Relaxed structures from a DFT study of Li on Ga's site next to Mg on Ga's site in GaN (P63mc)

They can include metastable forms and reference structures, such as a clean host or a free molecule. Learned potentials proposed many of the starting structures, and made any amorphous part.

A periodic cell (Ga148LiMgN150, charge -1, net moment 2 μB), relaxed in r2SCAN:
300
Lattice="15.919 0 0 -7.9595 13.7863 0 0 0 15.5531" pbc="T T T"
Ga -0.001 1.837 -0.001
Ga 3.18 1.842 0.003
Ga 9.555 1.844 0.002
Ga 12.736 1.837 0.002
Ga 1.594 4.585 -0.001
Ga 4.775 4.596 0
Ga 7.959 4.595 0
Ga 11.14 4.589 0.002
Ga 6.367 7.353 0
Ga 4.786 10.113 -0.001
Ga 7.954 10.111 0.003
Ga 6.368 12.868 -0.001
N 0 1.836 1.954
N 3.183 1.838 1.957
N 6.367 1.84 1.953
N 9.554 1.841 1.957
N 12.737 1.837 1.956
N -1.593 4.59 1.955
N 1.593 4.59 1.955
N 4.775 4.595 1.955
N 7.959 4.595 1.955
N 11.142 4.592 1.957
N -3.187 7.346 1.954
N 0.003 7.34 1.96
N 3.185 7.352 1.954
N 6.367 7.353 1.955
N 9.55 7.352 1.953
N -4.778 10.108 1.952
N -1.585 10.106 2.004
N 1.604 10.114 1.96
N 4.781 10.111 1.955
N 7.959 10.11 1.957
N -6.367 12.867 1.953
N -3.184 12.87 1.952
N 0.003 12.873 1.954
N 3.188 12.87 1.955
N 6.369 12.867 1.954
Ga 1.593 0.917 2.592
Ga 4.777 0.915 2.59
Ga 7.959 0.917 2.59
Ga 11.144 0.919 2.593
Ga 14.328 0.918 2.593
Ga 0 3.675 2.592
Ga 3.184 3.675 2.594
Ga 6.367 3.675 2.592
Ga 9.551 3.676 2.594
Ga 12.735 3.675 2.593
Ga -1.597 6.432 2.588
Ga 1.594 6.43 2.593
Ga 4.775 6.434 2.592
Ga 7.96 6.434 2.592
Ga 11.144 6.434 2.59
Ga -3.168 9.195 2.582
Ga -0.008 9.195 2.582
Ga 3.188 9.19 2.593
Ga 6.369 9.191 2.594
Ga 9.555 9.191 2.59
Ga -4.77 11.945 2.585
Ga -1.588 11.932 2.582
Ga 4.776 11.949 2.592
Ga 7.961 11.948 2.592
Ga 1.591 11.952 2.588
N 1.591 0.919 4.546
N 4.775 0.921 4.545
N 7.96 0.922 4.545
N 11.144 0.92 4.547
N 14.327 0.919 4.547
N 0 3.675 4.546
N 3.184 3.676 4.548
N 6.367 3.677 4.546
N 9.55 3.677 4.548
N 12.735 3.675 4.547
N -1.592 6.432 4.545
N 1.594 6.431 4.547
N 4.776 6.433 4.546
N 7.958 6.433 4.546
N 11.141 6.431 4.545
N -3.189 9.186 4.55
N 0.01 9.185 4.549
N 3.187 9.19 4.547
N 6.367 9.19 4.548
N 9.549 9.19 4.545
N -4.776 11.948 4.543
N 1.593 11.948 4.545
N 4.777 11.948 4.546
N 7.959 11.948 4.546
N -1.591 11.954 4.55
Ga 0 1.838 5.186
Ga 3.184 1.838 5.184
Ga 6.368 1.838 5.183
Ga 9.551 1.838 5.184
Ga 12.735 1.838 5.186
Ga -1.592 4.596 5.184
Ga 1.591 4.595 5.186
Ga 4.775 4.596 5.185
Ga 7.958 4.596 5.185
Ga 11.143 4.595 5.184
Ga -3.185 7.352 5.181
Ga 0.001 7.354 5.185
Ga 3.183 7.353 5.186
Ga 6.367 7.353 5.185
Ga 9.551 7.352 5.183
Ga -4.774 10.108 5.18
Ga -1.588 10.108 5.168
Ga 1.591 10.108 5.185
Ga 4.775 10.11 5.186
Ga 7.96 10.11 5.184
Ga -6.366 12.866 5.182
Ga -3.182 12.866 5.18
Ga 0 12.868 5.181
Ga 3.183 12.866 5.184
Ga 6.367 12.867 5.186
N -0.001 1.838 7.139
N 3.182 1.839 7.137
N 6.367 1.84 7.136
N 9.551 1.839 7.137
N 12.735 1.838 7.138
N -1.592 4.594 7.136
N 1.59 4.596 7.138
N 4.774 4.597 7.138
N 7.958 4.596 7.138
N 11.142 4.594 7.137
N -3.185 7.349 7.134
N -0.001 7.353 7.137
N 3.182 7.353 7.137
N 6.366 7.353 7.138
N 9.549 7.352 7.136
N -4.778 10.11 7.135
N -1.591 10.109 7.13
N 1.591 10.11 7.137
N 4.774 10.111 7.138
N 7.957 10.11 7.137
N -6.369 12.868 7.136
N -3.186 12.869 7.135
N 0.002 12.87 7.134
N 3.184 12.868 7.136
N 6.367 12.867 7.139
Ga 1.591 0.919 7.777
Ga 4.776 0.92 7.774
Ga 7.959 0.919 7.775
Ga 11.142 0.918 7.778
Ga 14.326 0.919 7.779
Ga -0.002 3.678 7.78
Ga 3.181 3.678 7.778
Ga 6.366 3.677 7.778
Ga 9.551 3.676 7.777
Ga 12.735 3.677 7.778
Ga -1.591 6.434 7.778
Ga 1.588 6.437 7.782
Ga 4.772 6.436 7.779
Ga 7.958 6.434 7.778
Ga 11.143 6.433 7.775
Ga -3.182 9.19 7.767
Ga -0.001 9.191 7.785
Ga 3.179 9.192 7.782
Ga 6.365 9.192 7.778
Ga 9.551 9.19 7.774
Ga -4.776 11.948 7.773
Ga -1.59 11.947 7.767
Ga 1.592 11.947 7.778
Ga 4.773 11.948 7.78
Ga 7.959 11.948 7.777
N 1.591 0.919 9.729
N 4.774 0.923 9.726
N 7.958 0.925 9.726
N 11.143 0.921 9.728
N 14.326 0.919 9.731
N -0.002 3.677 9.731
N 3.181 3.678 9.73
N 6.365 3.678 9.73
N 9.549 3.678 9.728
N 12.733 3.676 9.728
N -1.596 6.431 9.722
N 1.59 6.436 9.728
N 4.773 6.435 9.731
N 7.956 6.435 9.73
N 11.137 6.432 9.726
N -3.189 9.187 9.718
N -0.003 9.193 9.736
N 3.181 9.191 9.728
N 6.365 9.192 9.73
N 9.547 9.19 9.726
N -4.777 11.949 9.724
N 4.774 11.949 9.731
N 7.959 11.949 9.729
N -1.592 11.955 9.718
N 1.591 11.952 9.722
Ga -0.001 1.84 10.371
Ga 3.183 1.84 10.368
Ga 6.367 1.839 10.37
Ga 9.551 1.839 10.369
Ga 12.733 1.839 10.371
Ga -1.595 4.6 10.376
Ga 1.588 4.602 10.375
Ga 4.772 4.598 10.371
Ga 7.958 4.596 10.37
Ga 11.142 4.595 10.369
Ga -3.183 7.348 10.365
Ga -0.007 7.353 10.41
Ga 3.176 7.357 10.375
Ga 6.364 7.354 10.371
Ga 9.55 7.352 10.37
Ga -4.775 10.109 10.361
Ga -1.594 10.111 10.368
Ga 1.588 10.116 10.41
Ga 4.768 10.11 10.375
Ga 7.957 10.11 10.368
Ga -6.367 12.867 10.369
Ga -3.183 12.867 10.361
Ga 0.004 12.869 10.365
Ga 3.178 12.867 10.376
Ga 6.365 12.867 10.371
N 0.001 1.836 12.323
N 3.182 1.838 12.32
N 6.368 1.842 12.322
N 9.553 1.845 12.32
N 12.736 1.838 12.322
N -1.605 4.576 12.324
N 1.598 4.584 12.324
N 4.776 4.597 12.323
N 7.957 4.596 12.322
N 11.138 4.59 12.32
N -3.192 7.334 12.309
N -0.014 7.28 12.315
N 9.548 7.35 12.322
N 3.182 7.353 12.325
N 6.366 7.352 12.323
N -4.797 10.114 12.307
N 4.788 10.11 12.324
N 7.958 10.111 12.32
N -1.736 10.193 12.285
N 1.647 10.158 12.315
N -6.368 12.867 12.321
N -3.198 12.884 12.307
N 0.011 12.883 12.309
N 3.194 12.888 12.324
N 6.37 12.868 12.323
Li 0.044 9.165 12.864
Ga 1.592 0.919 12.962
Ga 4.777 0.928 12.966
Ga 7.965 0.922 12.964
Ga 11.144 0.924 12.962
Ga 14.326 0.92 12.96
Ga -0.003 3.68 12.958
Ga 3.184 3.678 12.963
Ga 6.367 3.679 12.963
Ga 9.55 3.677 12.962
Ga 12.731 3.673 12.962
Ga -1.579 6.436 12.956
Ga 1.569 6.449 12.955
Ga 4.768 6.438 12.962
Ga 7.957 6.433 12.963
Ga 11.143 6.427 12.964
Ga -3.209 9.161 12.976
Ga 3.159 9.203 12.955
Ga 6.366 9.19 12.963
Ga 9.544 9.185 12.966
Ga -4.772 11.946 12.961
Ga 1.596 11.935 12.956
Ga 4.77 11.948 12.958
Ga 7.959 11.948 12.962
Ga -1.579 11.985 12.976
N 1.59 0.919 14.915
N 4.764 0.944 14.914
N 7.971 0.943 14.915
N 11.146 0.926 14.917
N 14.327 0.919 14.915
N -0.001 3.672 14.915
N 3.186 3.675 14.915
N 6.367 3.68 14.915
N 9.549 3.678 14.915
N 12.731 3.67 14.917
N -1.6 6.42 14.918
N 1.609 6.409 14.913
N 4.777 6.432 14.916
N 7.955 6.432 14.915
N 11.129 6.411 14.915
N -3.281 9.135 14.882
N 3.214 9.188 14.913
N 6.37 9.189 14.915
N 9.524 9.188 14.914
N -4.777 11.948 14.912
N 7.958 11.949 14.915
N 1.599 11.961 14.918
N 4.779 11.951 14.915
N -1.592 12.06 14.882
N 0.08 9.144 15.056
Ga 6.369 1.839 15.55
Ga 0.011 7.306 15.548
Ga -3.197 7.352 15.545
Ga 3.182 7.353 15.549
Ga 9.551 7.351 15.55
Ga -4.784 10.095 15.544
Mg -1.64 10.137 15.495
Ga 1.637 10.124 15.548
Ga -3.175 12.881 15.544
Ga -0.007 12.878 15.545
Ga -1.597 4.591 15.551
Ga -6.363 12.864 15.551
Ga 3.184 12.874 15.551

A periodic cell (Ga148LiMgN150, charge -2, net moment 1 μB), relaxed in r2SCAN:
300
Lattice="15.919 0 0 -7.9595 13.7863 0 0 0 15.5531" pbc="T T T"
Ga 3.181 1.842 0
Ga 9.553 1.842 -0.001
Ga 12.735 1.838 0
Ga 11.14 4.592 -0.001
Ga 7.955 10.11 0
N -4.78 10.109 1.949
N -3.185 12.871 1.949
N -0.001 1.837 1.954
N 3.182 1.838 1.957
N 6.368 1.839 1.952
N 9.553 1.84 1.957
N 12.736 1.837 1.956
N -1.593 4.59 1.954
N 1.594 4.589 1.955
N 4.776 4.594 1.955
N 7.959 4.595 1.955
N 11.142 4.592 1.957
N -3.187 7.347 1.95
N 0.004 7.337 1.96
N 3.186 7.351 1.954
N 6.368 7.352 1.955
N 9.55 7.352 1.952
N -1.586 10.106 1.995
N 1.608 10.114 1.96
N 4.782 10.111 1.955
N 7.958 10.111 1.957
N -6.369 12.868 1.952
N 0.003 12.873 1.95
N 3.188 12.871 1.954
N 6.369 12.868 1.954
Ga 1.592 0.917 2.59
Ga 4.777 0.913 2.587
Ga 7.959 0.914 2.587
Ga 11.143 0.919 2.591
Ga 14.328 0.919 2.592
Ga -0.001 3.676 2.59
Ga 3.184 3.674 2.593
Ga 6.368 3.674 2.59
Ga 9.552 3.676 2.593
Ga 12.735 3.676 2.591
Ga -1.596 6.435 2.585
Ga 1.594 6.431 2.591
Ga 4.775 6.434 2.59
Ga 7.961 6.434 2.59
Ga 11.147 6.436 2.587
Ga -3.166 9.197 2.574
Ga -0.009 9.196 2.572
Ga 3.187 9.19 2.591
Ga 6.369 9.191 2.593
Ga 9.557 9.193 2.587
Ga -4.77 11.944 2.58
Ga -1.589 11.929 2.574
Ga 4.775 11.948 2.59
Ga 7.961 11.949 2.59
Ga 1.589 11.951 2.585
N 1.591 0.919 4.545
N 4.775 0.921 4.543
N 7.96 0.922 4.543
N 11.144 0.919 4.546
N 14.327 0.919 4.547
N 0 3.675 4.545
N 3.184 3.676 4.547
N 6.367 3.677 4.545
N 9.551 3.677 4.547
N 12.735 3.675 4.546
N -1.592 6.432 4.543
N 1.595 6.431 4.546
N 4.777 6.433 4.545
N 7.959 6.433 4.545
N 11.141 6.431 4.543
N -3.189 9.187 4.544
N 0.009 9.185 4.543
N 3.188 9.19 4.546
N 6.368 9.19 4.547
N 9.549 9.19 4.543
N -4.777 11.948 4.54
N 1.593 11.948 4.543
N 4.776 11.948 4.545
N 7.959 11.949 4.545
N -1.591 11.954 4.545
Ga 0 1.839 5.186
Ga 3.184 1.837 5.183
Ga 6.367 1.836 5.182
Ga 9.55 1.837 5.184
Ga 12.734 1.838 5.186
Ga -1.592 4.598 5.184
Ga 1.591 4.596 5.186
Ga 4.775 4.596 5.185
Ga 7.959 4.596 5.185
Ga 11.143 4.597 5.184
Ga -3.184 7.355 5.181
Ga 0.001 7.356 5.184
Ga 3.183 7.353 5.186
Ga 6.367 7.352 5.185
Ga 9.553 7.353 5.182
Ga -4.772 10.108 5.179
Ga -1.588 10.108 5.167
Ga 1.589 10.107 5.184
Ga 4.774 10.11 5.186
Ga 7.96 10.11 5.183
Ga -6.365 12.865 5.182
Ga -3.181 12.865 5.179
Ga -0.002 12.865 5.181
Ga 3.181 12.865 5.184
Ga 6.367 12.867 5.186
N -0.001 1.839 7.139
N 3.182 1.839 7.136
N 6.367 1.839 7.134
N 9.551 1.839 7.136
N 12.734 1.838 7.138
N -1.592 4.595 7.135
N 1.59 4.596 7.137
N 4.775 4.596 7.137
N 7.958 4.596 7.138
N 11.142 4.595 7.136
N -3.185 7.351 7.132
N 0 7.354 7.134
N 3.183 7.353 7.135
N 6.366 7.353 7.137
N 9.55 7.352 7.134
N -4.778 10.111 7.132
N -1.591 10.109 7.125
N 1.59 10.109 7.134
N 4.774 10.111 7.137
N 7.957 10.11 7.136
N -6.37 12.868 7.135
N -3.186 12.869 7.132
N 0.001 12.868 7.132
N 3.184 12.867 7.135
N 6.366 12.868 7.139
Ga 1.591 0.919 7.778
Ga 4.775 0.917 7.776
Ga 7.958 0.916 7.777
Ga 11.141 0.917 7.78
Ga 14.326 0.92 7.78
Ga -0.002 3.68 7.782
Ga 3.181 3.678 7.78
Ga 6.366 3.675 7.779
Ga 9.552 3.676 7.778
Ga 12.736 3.679 7.78
Ga -1.59 6.438 7.781
Ga 1.587 6.439 7.784
Ga 4.772 6.436 7.781
Ga 7.959 6.435 7.779
Ga 11.145 6.436 7.777
Ga -3.179 9.193 7.777
Ga -0.005 9.193 7.796
Ga 3.177 9.192 7.784
Ga 6.365 9.192 7.78
Ga 9.553 9.192 7.776
Ga -4.774 11.947 7.775
Ga -1.592 11.942 7.777
Ga 1.589 11.944 7.781
Ga 4.772 11.947 7.782
Ga 7.959 11.948 7.778
N 1.59 0.92 9.729
N 4.773 0.924 9.724
N 7.958 0.924 9.725
N 11.142 0.92 9.729
N 14.326 0.92 9.731
N -0.002 3.678 9.731
N 3.182 3.678 9.728
N 6.366 3.677 9.73
N 9.55 3.677 9.729
N 12.734 3.677 9.729
N -1.595 6.433 9.721
N 1.593 6.435 9.725
N 4.776 6.433 9.73
N 7.958 6.434 9.73
N 11.138 6.432 9.725
N -3.19 9.189 9.717
N -0.006 9.194 9.736
N 3.183 9.189 9.725
N 6.365 9.191 9.728
N 9.546 9.19 9.724
N -4.779 11.95 9.722
N 4.773 11.948 9.731
N 7.957 11.949 9.729
N -1.594 11.954 9.717
N 1.59 11.95 9.721
Ga -0.001 1.842 10.373
Ga 3.184 1.84 10.371
Ga 6.366 1.836 10.371
Ga 9.549 1.837 10.371
Ga 12.732 1.84 10.372
Ga -1.593 4.606 10.379
Ga 1.59 4.605 10.378
Ga 4.773 4.597 10.372
Ga 7.958 4.596 10.37
Ga 11.143 4.598 10.371
Ga -3.18 7.357 10.37
Ga -0.004 7.361 10.419
Ga 3.176 7.357 10.376
Ga 6.365 7.354 10.372
Ga 9.553 7.355 10.371
Ga -4.773 10.108 10.371
Ga -1.599 10.114 10.426
Ga 1.582 10.108 10.419
Ga 4.766 10.107 10.378
Ga 7.958 10.109 10.371
Ga -6.366 12.866 10.372
Ga -3.181 12.865 10.371
Ga -0.002 12.862 10.37
Ga 3.173 12.863 10.379
Ga 6.363 12.866 10.373
N -0.002 1.838 12.324
N 3.18 1.843 12.32
N 6.367 1.843 12.322
N 9.55 1.844 12.321
N 12.733 1.839 12.323
N -1.606 4.58 12.326
N 1.603 4.58 12.324
N 4.778 4.595 12.324
N 7.958 4.596 12.322
N 11.138 4.593 12.321
N -3.192 7.342 12.309
N -0.001 7.276 12.317
N 3.189 7.349 12.324
N 6.369 7.35 12.324
N 9.547 7.35 12.322
N -4.812 10.113 12.309
N 1.657 10.149 12.317
N 4.794 10.108 12.324
N 7.953 10.111 12.32
N -1.681 10.161 12.318
N -6.374 12.871 12.322
N -3.205 12.897 12.309
N 0.005 12.88 12.309
N 3.19 12.886 12.326
N 6.366 12.869 12.324
Li -0.023 9.204 12.802
Ga 1.566 6.449 12.949
Ga 3.157 9.205 12.949
Ga 1.592 0.92 12.959
Ga 4.771 0.921 12.962
Ga 7.959 0.91 12.961
Ga 11.141 0.921 12.961
Ga 14.324 0.92 12.959
Ga -0.002 3.686 12.955
Ga 3.183 3.676 12.961
Ga 6.367 3.676 12.962
Ga 9.551 3.677 12.961
Ga 12.733 3.677 12.961
Ga 4.769 6.437 12.96
Ga 7.96 6.434 12.962
Ga 11.15 6.438 12.961
Ga -1.572 6.454 12.95
Ga -3.181 9.2 12.955
Ga 6.367 9.192 12.961
Ga 9.547 9.193 12.962
Ga -4.769 11.944 12.952
Ga -1.598 11.941 12.955
Ga 1.584 11.921 12.95
Ga 4.766 11.945 12.955
Ga 7.958 11.947 12.959
N 1.589 0.92 14.915
N 4.763 0.946 14.915
N 7.971 0.942 14.914
N 11.146 0.925 14.917
N 14.326 0.919 14.915
N -0.001 3.673 14.915
N 3.188 3.674 14.916
N 6.368 3.68 14.916
N 9.55 3.677 14.916
N 12.731 3.671 14.917
N -1.599 6.422 14.917
N 1.614 6.404 14.913
N 4.78 6.431 14.917
N 7.957 6.431 14.916
N 11.129 6.411 14.914
N -3.284 9.137 14.875
N 3.22 9.186 14.913
N 6.371 9.188 14.916
N 9.521 9.189 14.915
N 7.956 11.95 14.915
N -4.78 11.95 14.91
N 1.599 11.959 14.917
N 4.778 11.951 14.915
N -1.596 12.062 14.875
N 0.087 9.141 15.084
Ga -0.001 1.838 15.55
Ga 6.368 1.836 15.546
Ga -1.597 4.596 15.547
Ga 1.597 4.586 15.549
Ga 0.016 7.304 15.542
Ga -3.195 7.361 15.535
Ga 3.183 7.353 15.545
Ga 9.554 7.353 15.546
Ga -4.78 10.095 15.534
Mg -1.634 10.134 15.469
Ga 1.642 10.12 15.542
Ga 4.787 10.11 15.549
Ga -6.362 12.864 15.547
Ga -3.173 12.879 15.534
Ga -0.013 12.872 15.535
Ga 3.181 12.871 15.547
Ga 6.367 12.868 15.55
Ga 4.776 4.595 15.551
Ga 7.96 4.595 15.551
Ga 6.368 7.352 15.551

A periodic cell (Ga148LiMgN150, charge -3), relaxed in r2SCAN:
300
Lattice="15.919 0 0 -7.9595 13.7863 0 0 0 15.5531" pbc="T T T"
Ga 3.182 1.842 0
Ga 12.734 1.838 -0.001
Ga 7.955 10.11 0
N -0.001 1.836 1.954
N 3.181 1.839 1.958
N 6.367 1.84 1.953
N 9.553 1.841 1.956
N 12.736 1.837 1.956
N -1.594 4.588 1.953
N 1.595 4.587 1.955
N 4.777 4.594 1.955
N 7.959 4.595 1.955
N 11.141 4.592 1.956
N -3.188 7.348 1.951
N 0.003 7.329 1.965
N 3.187 7.351 1.951
N 6.369 7.352 1.955
N 9.549 7.352 1.953
N -4.785 10.11 1.952
N -1.604 10.117 2.022
N 1.614 10.119 1.965
N 4.784 10.112 1.955
N 7.958 10.111 1.958
N -6.37 12.868 1.953
N -3.189 12.875 1.952
N 0.002 12.873 1.951
N 3.189 12.872 1.953
N 6.369 12.868 1.954
Ga -0.011 9.197 2.535
Ga 1.592 0.918 2.589
Ga 4.776 0.913 2.586
Ga 7.959 0.911 2.584
Ga 11.143 0.916 2.588
Ga 14.327 0.919 2.59
Ga -0.001 3.679 2.586
Ga 3.182 3.676 2.59
Ga 6.367 3.674 2.589
Ga 9.552 3.676 2.591
Ga 12.737 3.678 2.588
Ga -1.588 6.439 2.578
Ga 1.585 6.436 2.582
Ga 4.77 6.436 2.585
Ga 7.961 6.435 2.589
Ga 11.15 6.438 2.584
Ga -3.168 9.2 2.578
Ga 3.178 9.195 2.582
Ga 6.367 9.192 2.59
Ga 9.556 9.193 2.586
Ga -4.769 11.944 2.58
Ga -1.592 11.929 2.578
Ga 1.589 11.941 2.578
Ga 4.773 11.947 2.586
Ga 7.96 11.948 2.589
N 1.59 0.919 4.546
N 4.774 0.923 4.545
N 7.96 0.924 4.543
N 11.144 0.921 4.545
N 14.327 0.919 4.547
N 0 3.674 4.544
N 3.185 3.675 4.546
N 6.368 3.677 4.545
N 9.55 3.677 4.547
N 12.734 3.675 4.545
N -1.596 6.43 4.543
N 1.597 6.428 4.544
N 4.779 6.432 4.543
N 7.959 6.433 4.545
N 11.139 6.43 4.543
N 0.008 9.186 4.532
N 3.191 9.189 4.544
N 6.369 9.19 4.546
N 9.547 9.19 4.545
N -4.778 11.949 4.542
N 4.777 11.949 4.544
N 7.958 11.949 4.546
N 1.593 11.953 4.543
N -3.196 9.185 4.55
N -1.593 11.962 4.55
Ga 0 1.84 5.185
Ga 3.185 1.838 5.184
Ga 6.368 1.836 5.182
Ga 9.55 1.837 5.183
Ga 12.734 1.839 5.185
Ga -1.592 4.6 5.181
Ga 1.591 4.598 5.182
Ga 4.775 4.596 5.184
Ga 7.959 4.596 5.184
Ga 11.144 4.597 5.183
Ga -3.184 7.354 5.179
Ga 0.001 7.36 5.169
Ga 3.182 7.353 5.179
Ga 6.366 7.352 5.184
Ga 9.553 7.353 5.182
Ga -4.773 10.108 5.181
Ga -1.586 10.106 5.153
Ga 1.586 10.105 5.169
Ga 4.773 10.109 5.182
Ga 7.96 10.109 5.184
Ga -6.365 12.865 5.183
Ga -3.181 12.865 5.181
Ga -0.002 12.866 5.179
Ga 3.18 12.865 5.181
Ga 6.366 12.866 5.185
N -0.001 1.838 7.139
N 3.182 1.839 7.137
N 6.367 1.84 7.135
N 9.552 1.839 7.136
N 12.735 1.838 7.138
N -1.592 4.592 7.132
N 1.591 4.593 7.133
N 4.776 4.595 7.137
N 7.959 4.596 7.138
N 11.143 4.595 7.136
N -3.187 7.35 7.129
N 0 7.352 7.123
N 3.186 7.351 7.128
N 6.367 7.352 7.137
N 9.55 7.352 7.135
N -4.78 10.112 7.133
N -1.592 10.11 7.115
N 1.592 10.11 7.123
N 4.777 10.112 7.133
N 7.958 10.11 7.137
N -6.37 12.868 7.136
N -3.188 12.87 7.133
N 0.001 12.871 7.129
N 3.186 12.869 7.132
N 6.367 12.868 7.139
Ga 1.592 0.919 7.78
Ga 4.776 0.916 7.779
Ga 7.959 0.914 7.778
Ga 11.142 0.916 7.78
Ga 14.326 0.919 7.781
Ga -0.001 3.681 7.782
Ga 3.18 3.678 7.78
Ga 6.366 3.675 7.78
Ga 9.552 3.675 7.779
Ga 12.737 3.679 7.78
Ga -1.589 6.438 7.774
Ga 1.588 6.439 7.776
Ga 4.771 6.436 7.78
Ga 7.959 6.435 7.78
Ga 11.147 6.436 7.778
Ga -3.177 9.193 7.773
Ga -0.004 9.193 7.783
Ga 3.177 9.191 7.776
Ga 6.364 9.192 7.78
Ga 9.554 9.192 7.779
Ga -4.774 11.947 7.779
Ga -1.59 11.94 7.773
Ga 1.589 11.943 7.774
Ga 4.771 11.946 7.782
Ga 7.959 11.948 7.78
N 1.59 0.92 9.73
N 4.774 0.922 9.726
N 7.959 0.924 9.726
N 11.143 0.919 9.729
N 14.326 0.919 9.732
N -0.001 3.678 9.73
N 3.183 3.677 9.728
N 6.367 3.677 9.73
N 9.551 3.677 9.73
N 12.735 3.676 9.729
N -1.598 6.431 9.709
N 1.598 6.433 9.712
N 4.777 6.432 9.729
N 7.959 6.434 9.731
N 11.138 6.431 9.726
N -3.189 9.187 9.71
N -0.003 9.192 9.716
N 3.188 9.186 9.712
N 6.367 9.191 9.729
N 9.548 9.19 9.726
N -4.777 11.949 9.724
N 4.773 11.948 9.73
N 7.958 11.949 9.73
N -1.591 11.954 9.71
N 1.591 11.954 9.709
Ga -0.001 1.844 10.375
Ga 3.185 1.839 10.374
Ga 6.367 1.834 10.374
Ga 9.549 1.835 10.373
Ga 12.732 1.84 10.374
Ga -1.592 4.611 10.381
Ga 1.59 4.61 10.38
Ga 4.772 4.597 10.373
Ga 7.959 4.595 10.372
Ga 11.145 4.598 10.373
Ga -3.176 7.358 10.37
Ga -0.002 7.362 10.41
Ga 3.174 7.358 10.374
Ga 6.364 7.354 10.373
Ga 9.555 7.355 10.374
Ga -4.765 10.105 10.375
Ga -1.588 10.107 10.424
Ga 1.583 10.106 10.41
Ga 4.762 10.104 10.38
Ga 7.959 10.108 10.374
Ga -6.364 12.865 10.374
Ga -3.175 12.86 10.375
Ga -0.001 12.857 10.37
Ga 3.17 12.859 10.381
Ga 6.362 12.864 10.375
N -0.002 1.838 12.324
N 3.182 1.841 12.322
N 6.368 1.842 12.324
N 9.551 1.843 12.322
N 12.733 1.839 12.324
N -1.607 4.579 12.325
N 1.605 4.579 12.323
N 4.779 4.595 12.324
N 7.959 4.595 12.323
N 11.138 4.593 12.322
N -3.19 7.343 12.308
N 0 7.257 12.284
N 3.189 7.35 12.319
N 6.37 7.35 12.324
N 9.548 7.35 12.324
N -4.808 10.111 12.312
N 4.797 10.106 12.323
N 7.956 10.109 12.322
N -1.678 10.16 12.3
N 1.674 10.157 12.284
N -6.373 12.87 12.323
N -3.201 12.894 12.312
N 0.005 12.877 12.308
N 3.191 12.888 12.325
N 6.367 12.868 12.324
Ga 1.593 0.92 12.96
Ga 4.773 0.917 12.964
Ga 7.96 0.904 12.963
Ga 11.141 0.917 12.963
Ga 14.325 0.92 12.96
Ga -0.001 3.691 12.955
Ga 3.181 3.678 12.963
Ga 6.367 3.675 12.963
Ga 9.552 3.676 12.963
Ga 12.736 3.679 12.963
Ga 4.763 6.44 12.962
Ga 7.96 6.435 12.963
Ga 11.157 6.441 12.963
Ga -1.561 6.464 12.952
Ga 1.557 6.46 12.955
Ga -3.16 9.203 12.962
Li 0.007 9.186 12.968
Ga 3.143 9.207 12.955
Ga 6.365 9.192 12.963
Ga 9.552 9.194 12.964
Ga -4.764 11.941 12.954
Ga -1.591 11.922 12.962
Ga 1.581 11.906 12.952
Ga 4.763 11.941 12.955
Ga 7.959 11.946 12.96
N 1.589 0.92 14.916
N 4.763 0.943 14.917
N 7.97 0.94 14.915
N 11.147 0.923 14.919
N 14.327 0.919 14.915
N -0.001 3.671 14.914
N 3.187 3.672 14.918
N 6.368 3.679 14.917
N 9.551 3.677 14.917
N 12.733 3.671 14.919
N -1.595 6.424 14.914
N 1.61 6.404 14.914
N 4.78 6.431 14.917
N 7.958 6.431 14.917
N 11.131 6.413 14.915
N -3.275 9.143 14.881
N 3.219 9.189 14.914
N 6.372 9.19 14.918
N 9.524 9.19 14.917
N -4.781 11.951 14.911
N 1.598 11.955 14.914
N 4.779 11.951 14.914
N 7.957 11.95 14.916
N -1.597 12.05 14.881
N 0.073 9.148 14.959
Ga -0.001 1.841 15.549
Ga 6.369 1.833 15.546
Ga -1.591 4.61 15.544
Ga 1.593 4.599 15.547
Ga 4.773 4.597 15.549
Ga -3.182 7.366 15.532
Ga 0.015 7.399 15.515
Ga 3.171 7.36 15.537
Ga 6.365 7.354 15.549
Ga 9.556 7.354 15.546
Ga -4.769 10.094 15.536
Mg -1.57 10.097 15.488
Ga 1.559 10.073 15.515
Ga 4.773 10.107 15.547
Ga -6.361 12.863 15.547
Ga -3.167 12.869 15.536
Ga -0.011 12.859 15.532
Ga 3.171 12.858 15.544
Ga 6.364 12.866 15.549
Ga 9.553 1.838 15.551
Ga 7.96 4.595 15.551
Ga 11.144 4.594 15.551
